First-principles data

monoclinic RbTl2PuF6 [P2_1/c] by r²SCAN+U → magnetization M 0.50 μB per atom
Rb3Hg2F9 [P-3m1] by hybrid DFT (HSE06) → calculated Eg (direct) 0.47 eV, calculated Eg (with SOC) 0.47 eV
monoclinic NiSb2Se4 [C2/m], Mössbauer signal from 121Sb nuclei by r²SCAN+rVV10 → average isomer shift relative to InSb -5.83 mm/s
orthorhombic La2AgN [Cmcm] by DFT (r2SCAN) → volume 22.8 Å³ per atom
hexagonal TlAs4O6I [P6/mmm] by r²SCAN+rVV10 → convex hull distance ΔE_hull 0.0 meV atom⁻¹, cohesive energy 3.97 eV/atom, calculated density 5.46 g/cm³, spin-orbit-corrected formation energy per atom -1.186 eV/atom
cubic Ag7Se [Fm-3m] by DFT (r2SCAN) → unscreened Drude plasma frequency ħω_p 4.99 eV, negative of the ratio of the real to the imaginary part of the permittivity at 633 nm 1.3, solar absorptance αs (opaque) 31 %, T_lum (film thickness 10 nm) 35 %, interband ε2 averaged over 800–2500 nm 46
rhombohedral MgHf3Fe8 [R3m] by DFT (r2SCAN) → magnetization M 1.23 μB per atom
tetragonal VMnAs [P4/nmm] by DFT (r2SCAN) → bulk modulus B0 112 GPa